crystal  system  functional  remark  ¹⁷O A_iso [MHz]  ¹⁷O anisotropic HFCC A_aniso (A∥ = A_iso + 2A_aniso) [MHz]  CQ(¹⁷O) [MHz]  asymmetry parameter η  local spin population from Voronoi analysis [electrons]  l = 0 projected spin population in the atom's PAW sphere [electrons]
m-hafnium(IV) oxide  Ca atom occupying a Hf lattice site complexed with a Sn atom occupying a Hf lattice site (Ca_Hf–Sn_Hf), charge -1, spin 1/2, about C1 symmetry, nucleus: O with 1 O at 2.16 Å and 3 Hf at 2.16 to 2.18 Å, 2.16 Å from the atom with the most spin  HSE06  this charge is never the stable one  -70.1  -79.7  -7.61  0.17  0.488  0.012